{"compound": "spinel Al2CdO4", "method": "HSE06@PBE", "calculated bandgap [eV]": 4.22}
{"compound": "Sn2GeSi", "space_group": "C2/m", "system": "(001) surface, 22.5 Å film, hydrogen-capped", "method": "PBE+D3", "EA [eV]": 4.27}
{"compound": "SnSeO4", "space_group": "Pnma", "system": "Fe substituting for Sn, 1 in 4", "method": "DFT-PBEsol", "substitutional energy [eV]": 1.86}
{"compound": "MoSTe", "space_group": "R3m", "method": "r2SCAN+D3(BJ)", "lattice constant a [Å]": 3.350, "c-axis length [Å]": 19.52, "density ρ [g/cm³]": 6.711, "mean distance to the closest neighbouring atom [Å]": 2.519, "average spacing between adjacent layers [Å]": 6.507}
{"compound": "HfTa2Si6 (hafnium tantalum silicide)", "space_group": "C222", "system": "(001) facet, 13.3 Å slab", "method": "DFT (r2SCAN)", "specific surface energy [J m⁻²]": 2.48}
{"compound": "HfN (hafnium nitride)", "space_group": "Immm", "method": "DFT-PBEsol", "lattice constant a [Å]": 3.172, "cell length b [Å]": 3.176, "c-axis length [Å]": 4.492, "density ρ [g/cm³]": 14.12, "mean distance to the closest neighbouring atom [Å]": 2.244, "average bond length from Hf to its 6 closest atoms [Å]": 2.245, "experimental value": "HfN (Fm-3m): density = 14 g/cm³ (theoretical density)"}
{"compound": "(100)-oriented tetragonal HfO2 surface", "system": "9.0 Å slab", "method": "revPBE", "calculated minimum direct energy gap [eV]": 3.389, "experimental value": "bulk HfO2 (phase not stated): smallest direct gap = 5.9 eV"}
{"compound": "Hf4NbC5 (hafnium niobium carbide)", "space_group": "I4/mmm", "system": "(110) facet, 9.1 Å slab", "method": "rev-vdW-DF2", "workfunction [eV]": 4.19}
{"compound": "InS (indium sulfide)", "space_group": "I4/mcm", "method": "DFT (r2SCAN)", "formation energy [eV per atom]": -0.59, "experimental value": "InS (Pnnm): formation enthalpy = -138.1 kJ/mol (298.15 K)"}
{"compound": "H16As3PF4", "space_group": "Cm", "method": "SevenNet-l3i5+D3(BJ) (machine-learned potential)", "cell volume per atom [A^3/atom]": 21.1}
{"compound": "In2NP", "system": "(100) film, roughly 8 angstroms thick, using the ordered phase's crystallographic axes, outermost phosphorus atoms replaced by antimony", "method": "DFT (LDA)", "VBM depth below vacuum [eV]": 5.26}
{"compound": "NbAlAs2Br2", "space_group": "Pm", "system": "sheet, 2-layer slab", "method": "HSE06@PBE", "remark": "doubtful", "VBM depth below vacuum [eV]": 5.50}
{"compound": "Ge3Si3C2", "space_group": "R3m", "system": "Ga at the Si position (next to 3 C and 1 Si), 1 out of 12", "method": "PW91", "remark": "doubtful: it includes the strain energy of another functional's geometry", "substitutional energy [eV]": -0.70}
{"compound": "Fe-Co compound Fe2Co", "space_group": "Fmmm", "method": "DFT-PBEsol", "cell volume per atom [A^3/atom]": 11.0}
{"compound": "PtS (platinum sulfide)", "space_group": "P42/mmc", "system": "neutral S-on-Pt antisite defect, biaxially strained by -1% in the (001) plane, cell of 32 atoms", "method": "DFT-PBE", "calculated largest spacing between adjacent energy levels near the Fermi level [eV]": 0.258, "calculated gap between the highest occupied and lowest unoccupied levels [eV]": 0.258, "experimental value": "undoped PtS (P42/mmc): band gap = 0.64 eV (thermal gap)"}
{"compound": "CaPbF4 (calcium lead fluoride)", "space_group": "P21/m", "system": "O at the F position (site 1 of 4), dopant: O, 12.5%", "method": "DFT-PBEsol", "net spin magnetic moment per cell [Bohr magnetons]": 0.989, "maximum site-projected spin moment [Bohr magnetons]": 0.424}
{"compound": "(100)-oriented α-CsHF2 surface", "space_group": "I4/mcm", "system": "9.2 Å slab", "method": "DFT-PBEsol", "calculated bandgap [eV]": 6.36}
{"compound": "(11-20)-oriented rosiaite-type SrSb2O6 surface", "system": "10.7 Å slab", "method": "DFT-PBE", "specific surface energy [J m⁻²]": 1.09}
{"compound": "Ge5SiP6", "space_group": "Cm", "system": "sheet, 2-layer slab", "method": "HSE06@PBE", "EA [eV]": 3.87}
{"compound": "InGaAlAs3 (indium gallium aluminum arsenide)", "space_group": "Imm2", "system": "(010) facet, 6.2 Å slab", "method": "HSE06@PBE", "VBM depth below vacuum [eV]": 5.38}
{"compound": "CaF2", "space_group": "Pnma", "system": "(001) surface, 10.4 Å film", "method": "DFT (LDA)", "VBM depth below vacuum [eV]": 8.09, "experimental value": "CaF2 (Fm-3m): ionisation energy = 11.96 eV (printed as work function, Fermi energy plus half the gap)"}
{"compound": "C11b Cr2Al", "space_group": "I4/mmm", "system": "(100) surface, 4.4 Å film", "method": "DFT-PBEsol", "remark": "doubtful", "specific surface energy [J m⁻²]": 3.31}
{"compound": "SrInAl2As", "space_group": "P3m1", "system": "Sb substituting for As, 1 in 6", "method": "DFT-PBEsol", "lattice constant a [Å]": 4.411, "c-axis length [Å]": 7.588, "average nearest-neighbor distance at the 4-coordinate dopant site [Å]": 2.834, "lattice volume change on a per-atom basis [%]": 1.528}
{"compound": "SnHfSeS3", "system": "sheet", "method": "hybrid DFT (HSE06)", "VBM depth below vacuum [eV]": 6.83}
{"compound": "MnS (manganese sulfide)", "space_group": "Fm-3m", "system": "(110) facet, 6.8 Å slab", "method": "DFT-PBEsol", "workfunction [eV]": 4.01}
{"compound": "D03 Fe3Cr", "method": "DFT (r2SCAN)", "remark": "doubtful: it includes the strain energy of another functional's geometry", "mixing energy relative to Cr and Fe in the Im-3m structure [meV per atom]": 83.68}
{"compound": "SnZnPAs", "space_group": "Cc", "method": "GLLB-SC", "m_e* [m0]": 0.04}
{"compound": "HfZrN2 (hafnium zirconium nitride)", "space_group": "P-6m2", "system": "Se at the N position, dopant: Se, 5.56%", "method": "DFT-PBEsol", "density of states N(E) averaged over approximately E_F ± 0.4 eV [states/eV per atom]": 0.260}
{"compound": "VReSi4", "space_group": "C2/m", "system": "(100) surface, 19.1 Å film", "method": "DFT-PBEsol", "specific surface energy [J m⁻²]": 2.69}
{"compound": "Zr4Ti4N5 (zirconium titanium nitride)", "space_group": "P-4m2", "system": "Pb at the Ti position (site 1 of 2), 1 out of 8", "method": "DFT (r2SCAN)", "substitutional energy [eV]": 2.20}
{"compound": "(001)-oriented rutile GeO2 surface", "system": "7.2 Å slab", "method": "DFT (r2SCAN)", "remark": "doubtful: it includes the strain energy of another functional's geometry", "specific surface energy [J m⁻²]": 2.51}
{"compound": "Mo3ReS8 (molybdenum rhenium sulfide)", "space_group": "Pmm2", "system": "Se at the S position (site 1 of 4), 1 out of 16", "method": "PBE+D3(BJ)", "lattice constant a [Å]": 3.142, "cell length b [Å]": 12.16, "c-axis length [Å]": 5.454, "average nearest-neighbor distance at the 3-coordinate dopant site [Å]": 2.536, "lattice volume change on a per-atom basis [%]": 1.231}